Computed values

* YP (space group Fm-3m): PET-OMat-S (machine-learned potential) polycrystalline shear modulus in the Voigt-Reuss-Hill approximation 56.14 GPa, polycrystalline Young's modulus (Hill) 137.2 GPa, stiffness matrix element C11 192.7 GPa, stiffness matrix element C12 27.19 GPa, stiffness matrix element C44 43.10 GPa
* ordered In0.625Ga0.375Te (space group P3m1): MACE-MPA-0+D3(BJ) (machine-learned potential) formation energy per atom -0.29 eV per atom
* ZnO (space group P63mc): PBE θ_D from the mean sound velocity 397.9 K; vs experiment: ZnO (wurtzite, P63mc): Debye temperature 416 K (calorimetric, low-temperature limit)
* KNbS3 (space group R3m), uniaxial strain ε = +0.75% along [0001]: PET-MAD-S 1.6+D3(BJ) (machine-learned potential) atomic volume 23.4 Å3/atom